Calculations on N(i) in β-silicon nitride (total magnetic moment 1 μB for q = +2 and 0 μB for q = +1) with r2SCAN meta-GGA (remark: one charge would lose its carrier to a band; such energies were too low in their lab check) yield a vertical PL energy, conduction band electron captured by the defect at q = +2 of 4.16 eV and a vertical photoionisation energy for hole release from charge state +2 of 0.82 eV. With DD-r²SCAN, we obtain for Hg(Hf) in monoclinic hafnium oxide (total spin moment of 1 μB in the -3 charge state and 0 μB in the -4 charge state, with a metastable structure in the -3 charge state) (remark: one charge is never the lowest (negative U); it has rearranged away from the named sites; the host also self-traps holes; such values missed their lab check) a vertical PL energy, valence band hole captured by the defect at q = -4 of 2.98 eV and a vertical photoionisation energy for hole release from charge state -3 of 6.00 eV. Calculations on a vacancy of Ga next to interstitial H in InGaZnO4 [P2/m] (with its cations ordered, net spin 1 μB at charge -1 and 0 μB at charge -2) with r2SCAN meta-GGA (remark: one charge is never the lowest (negative U); such energies were too low in their lab check) yield a vertical PL energy, conduction band electron captured by the defect at q = -1 of 0.62 eV, a Franck-Condon photoionization energy for electron release from charge -2 of 1.51 eV, a vertical PL energy, valence band hole captured by the defect at q = -2 of 0.29 eV and a vertical photoionisation energy for hole release from charge state -1 of 1.17 eV. Calculations on a nearest-neighbor Vac(Ge)–Bi(Ge) pair in germanium (total magnetic moment 2 μB for q = -1 and 1 μB for q = -2) with HSE06 hybrid DFT (remark: the spin is unsure; depends on the cell's size; such energies were too low in their lab check) yield a vertical PL energy, conduction band electron captured by the defect at q = -1 of 0.36 eV, a Franck-Condon photoionization energy for electron release from charge -2 of 0.46 eV, a vertical PL energy, valence band hole captured by the defect at q = -2 of 0.33 eV and a vertical photoionisation energy for hole release from charge state -1 of 0.43 eV.